Computed values

* S replacing Si at the coincidence heterointerface of the tetragonal polymorph of MoSi2, (110) face, and the Ti-terminated (111) face of TiN, areal solute density 1/0.71 nm⁻², commensurate 4:9 surface cells, θ = 0.1°, ε(TiN) = 0.9%, 0.6%: r²SCAN (remark: not checked against measurements; an idealized interface, with no sites tried inside the TiN; the conductor would break within itself first) E_seg^FS, substitutional solute from bulk MoSi2 to the MoSi2 fracture surface (negative = bound) -2.72 eV
* Si substituting for Mo at the coincidence interface of tetragonal MoSi2(110) with Si-terminated 3C-SiC(111), 0.71 nm² per antisite atom, 4:9 surface unit cells, rotation angle 0.1°, misfit strains of -2% and -2.3% taken up by SiC: r²SCAN (remark: not checked against measurements; an idealized interface, with no sites tried inside the SiC) ΔE_seg (free surface) for an antisite atom moving from a bulk MoSi2 substitutional site onto the MoSi2 fracture surface, negative if bound -4.74 eV
* B substituting for Si at the coincidence interface of tetragonal MoSi2(110) with β-Si3N4(0001), one solute atom per 0.53 nm², matched at 3:1 surface cells, rotated by 29.9°, Si3N4 strained by 3.1% and 2.8%: r²SCAN (remark: not checked against measurements; an idealized interface, with no sites tried inside the Si3N4; may not be fully relaxed; the fracture surfaces are metastable) E_seg^FS, substitutional solute from bulk MoSi2 to the MoSi2 fracture surface (negative = bound) -0.55 eV